Simulation summary

With DD-RSH-CAM, we obtain for tantalum substituting for zirconium (Ta_Zr) in baddeleyite (ZrO2) a nearest-neighbour Ta–O distance, charge state +1 of 1.93 Å, a Ta off-site displacement, q = +1 of 0.02 Å, a nearest-neighbour Ta–O distance, charge state 0 of 2.01 Å, a Ta off-site displacement, q = 0 of 0.02 Å, a nearest-neighbour Ta–O distance, charge state -1 of 2.08 Å and a Ta off-site displacement, q = -1 of 0.09 Å.

Calculations on the reaction O-Ti(OiPr)3* + H2O → O-Ti(OH)(OiPr)2* + iPrOH (co-reactant's ligand exchange; following O-H* + Ti(OiPr)4 → O-Ti(OiPr)3* + iPrOH; the grafted Ti is bonded to one O and one OH of the surface) on hydroxylated anatase TiO2(001) with 4.7×10¹⁴ cm⁻² terminal OH groups (surface cell area 1.28 nm²) with r²SCAN+rVV10 (remark: other bonds change too) yield a r(Ti-O), bond formed, in the product geometry of 1.87 Å and a r(H-O), bond formed, in the product geometry of 0.99 Å.

With rev-vdW-DF2, we obtain for cyclo[C(C(C)(CH3))CHCHC(CH2)CHCH]_ad → cyclo[C(C(C)(CH3))CHCHC(CH)CHCH]_ad + H_ad on the (10-11) surface of Ru (remark: not checked against measurements) a reaction energy with each species adsorbed separately of -0.08 eV.

Calculations on one P atom replacing one Si atom 4.4 Å under the Si-terminated (112) face of WSi2 in its tetragonal form with r²SCAN+rVV10 on rescaled rev-vdW-DF2 geometries (remark: the same calculation in rev-vdW-DF2 missed its lab check on pure metals) yield a P-on-Si defect formation energy E_f (chemical potentials: gas-phase PH3 − 3/2 H2 for P, elemental solid for Si) of -0.06 eV.

Calculations on the aqueous conversion of [Ni(C2HO4)(H2O)5]⁺ (octahedral, triplet, ligand bound by 1 carboxyl O, protonated at carboxyl O) to [Ni(C2HO4)(H2O)4]⁺ (octahedral, triplet, ligand bound by 2 carboxyl O, protonated at carboxyl O) (balanced by liquid water; ligand, in any protonation state: oxalate) with ωB97M-V/SMD//B3LYP-D4 with 12 explicit outer waters and a learned potential's vibrations (remark: not checked against measurements; unsure by about 10 kJ/mol) yield a change in standard Gibbs free energy at 25 °C of 13.0 kJ/mol.

Calculations on aluminum substituting for silicon (Al_Si) in α-quartz SiO2 in #154 (charge +1, spin 1, about C2 symmetry, nucleus: Al with 4 O at 1.67 to 1.80 Å, part of the defect, 1.8 Å from the atom with the most spin) with DD-PBE0 on HSE06 geometries (remark: HSE06, which gave the structure, may spread the hole too far) yield an aluminum-27 nuclear quadrupole coupling eQV_zz/h of -17.4 MHz and a net unpaired spin inside the atomic Voronoi polyhedron of -0.016 electrons.

With harmonic transition-state theory on rev-vdW-DF2, we obtain for the step HI(ad) + O(ad) → OH(ad) + I(ad) on the Ni termination of δ-Ni2Si(100) in the b < a < c cell setting (remark: this method missed its lab check on barriers) a log10 of the forward reaction rate per site in s⁻¹ at unit coverages and 200 °C of 11.8, a log10 of the forward reaction rate per site in s⁻¹ at unit coverages and 300 °C of 11.8, a log10 of the forward reaction rate per site in s⁻¹ at unit coverages and 400 °C of 11.9 and a log₁₀(k_−1/s⁻¹), reverse step, per site with θ = 1 for each reacting adsorbate, T = 300 °C of -0.5.

Calculations on the Σ37 (610)[001] symmetric tilt grain boundary in CsCl-type RuAl with r2SCAN meta-GGA yield a min. Al-Al interatomic distance, d_min of 2.60 Å, a minimum Al-Ru distance of 2.46 Å and a min. Ru-Ru interatomic distance, d_min of 2.35 Å.

With r2SCAN meta-GGA, we obtain for an O atom (bonded to 2 In and 1 Ga at 1.82 to 2.11 Å) in amorphous In-Ga-Zn oxide (In:Ga:Zn = 2:2:1) (defect-free, quenched sample 6) (remark: such values missed their lab check; a learned potential made the glass) a ¹⁷O quadrupole coupling C_Q (eQV_zz/h) of 4.97 MHz and an EFG asymmetry parameter η of 0.49.

With HISS, we obtain for substitutional hydrogen on an oxygen site, H_O, in amorphous indium gallium zinc oxide (In:Ga:Zn = 5:1:3) (EF = CBM, chemical-potential references ½O2, ½H2) (remark: a learned potential made the glass; not checked against measurements; some of its traps are shallow in r2SCAN, and may ionise in a larger cell) a standard deviation of the formation energy over sites, charge state -1 of 0.43 eV.

With r²SCAN+rVV10, we obtain for La-for-Hf substitution at the (010)-plane 180° ferroelectric domain wall in o-phase (Pca2_1) Hf0.5Zr0.5O2 (wall preserving the tetragonal pattern and polar-layer registry, alternating cation layers stacked along c, defect of charge -1 at (0, 0, 0) in the nonpolar parent cell, one per 53 Å² of wall) a shortest La bond length at the most stable site at the domain wall of 2.28 Å, a Bader charge on La at the lowest-energy domain-wall site of 2.15 e, a d_min(La) in the preferred domain of 2.23 Å and a Bader charge on La in the energetically favoured domain of 2.14 e.

Calculations on the gas-phase dissociative ionization e⁻ + HfCp2(OH) → HfCp2 + OH⁺ + 2 e⁻ with PBE0-D3(BJ)//ωB97X-D3(BJ) (remark: not checked against measurements; a ground state's spin is unsure) yield a thermodynamic threshold energy at 0 K of 18.29 eV.

Calculations on the gas-phase dissociative ionization e⁻ + SnH3(SMe) → SnH2(SMe) + H⁺ + 2 e⁻ with PBE0-D3(BJ)//ωB97X-D3(BJ) (remark: not checked against measurements) yield a thermodynamic threshold energy at 0 K of 16.59 eV.

With HISS, we obtain for the H interstitial near the SiO2/4H-SiC(1-100) interface (distance to interface 2 = 5.6 Å, in a-SiO2, CN(O) = 1 at q = +1, CN(Si) = 1 at q = -1) (remark: one site in one model; shallow levels aren't counted) a q(EF = E_VBM), 4H-SiC of 1 e and a most stable charge state when EF lies at the CBM of 4H-SiC of -1 e.

With HSE06 ΔSCF on r²SCAN+rVV10 geometries, we obtain for a Cl atom (in Cl5Si2; bonded to Si; Cl-Si 2.17 Å) of reacted Si2Cl6 (split into Cl5Si2 (on Hf and O) and Cl (on Hf)) on OH-terminated m-HfO2(-111) (terminal OH: 2.3 nm⁻², bridging OH: 2.3 nm⁻²) (coverage 0.76 × 10¹⁴ cm⁻²) (remark: not checked against measurements; other products may be lower) a Cl 2p3/2 core-level shift with respect to Si-bound Cl in gaseous Si2Cl6 of -3.15 eV.

With HSE06 hybrid DFT, we obtain for an interstitial O2 molecule in 2:1:2 amorphous In-Ga-Zn oxide (ratio In:Ga:Zn) (at a site next to a void, relaxing in charge state 0 to triplet O2 with one O–Zn bond of 2.36 Å and the other O not bonded to any metal) (remark: a learned potential made the glass; not checked against measurements, and a related check on crystals missed; one site in one model) a (0/2−) thermodynamic transition level below the conduction band edge of 0.28 eV, a (0/1−) thermodynamic transition level below the conduction band edge of 0.37 eV and a (1−/2−) thermodynamic transition level below the conduction band edge of 0.18 eV.